Simulation summary

Formula; Space group; Functional; Remark; Result
hexagonal Rb3Ba2BiI4; P63/mmc; DFT (r2SCAN); -; formation energy -1.66 eV atom⁻¹
hexagonal Cs3PbF5; P63mc; DFT (r2SCAN); -; mean atomic volume 28.1 Å³/atom
monoclinic PNH3Cl3; P21/m; r2SCAN+rVV10; -; calculated minimum direct band gap 3.38 eV
rhombohedral MnNbBr6; R-3; r2SCAN+U+rVV10; the magnetic order is undecided; "largest atomic magnetic moment 4.51 μB; magnetic polarization J 0.00 T"
cubic Hg3Te2I2; I213; a fit to the RPA's screening (on r2SCAN's bands); -; range-separation parameter μ 1.14 Å⁻¹
trigonal LiMnVI6; P312; r2SCAN+U+rVV10; the magnetic order is undecided; "largest atomic magnetic moment 4.61 μB; magnetic polarization J 0.27 T; energy advantage of parallel spin alignment over the best alternative arrangement 0.0 meV per magnetic atom"
monoclinic TmMg2Ir4B; P2/m; DFT (r2SCAN); -; formation energy -0.60 eV atom⁻¹
orthorhombic C7H4NCl; Pmm2; r2SCAN+D4; -; formation energy 0.23 eV atom⁻¹
NaTl2CrF6; Fm-3m; DFT (r2SCAN); -; formation energy -2.70 eV atom⁻¹
tetragonal NpPt2Si2; I4/mmm; DFT (r2SCAN); -; "largest atomic magnetic moment 3.72 μB; magnetic polarization J 0.00 T; magnitude of the spin polarisation of the Fermi-level density of states 0.0 %; energy advantage of parallel spin alignment over the best alternative arrangement -160 meV per magnetic atom"
tetragonal Ra2Fe2O5; I4/mmm; r2SCAN+U; -; formation energy -2.18 eV atom⁻¹
SrI2-type calcium dichloride; -; r2SCAN+rVV10; -; magnetization M 0.00 μB/atom
trigonal MgAl2SbSe4; P-3m1; r2SCAN+rVV10; -; mean atomic volume 25.5 Å³/atom
B4CO4; I-4; DFT (r2SCAN); -; magnetization M 0.00 μB/atom
monoclinic Li3OsO4; P21/c; DFT (r2SCAN); -; mean atomic volume 8.7 Å³/atom
hexagonal VCrB4; P6/mmm; DFT (r2SCAN); -; mean atomic volume 7.9 Å³/atom
tetragonal Ce3Ta2N6; I4/mmm; the free ion's multiplets; -; μ_eff (free f ion, 300 K) 2.6 μB
tetragonal Cs2HgGeTe4; I-42m; HSEsol; -; mean atomic volume 37.4 Å³/atom
orthorhombic WMoNi2Ir2; Pmma; DFT (r2SCAN); -; "density 16.09 g/cm^3; cohesive energy per atom 6.35 eV atom⁻¹; density of states at the Fermi energy 0.76 per eV per atom"
K3Mo2Cl9; R3; r2SCAN+U; -; calculated electronic band gap 3.63 eV
monoclinic Li4Ba3Ti2N6; C2/m; r2SCANh; -; mean atomic volume 14.7 Å³/atom
rhombohedral lutetium oxide chloride; R-3m; optB86b-vdW; -; calculated electronic band gap 4.45 eV
RbSbF6; Fm-3m; hybrid DFT (HSE06); -; magnetization M 0.00 μB/atom
orthorhombic Ba2Pd; Pnma; DFT (r2SCAN); -; calculated electronic band gap 0.00 eV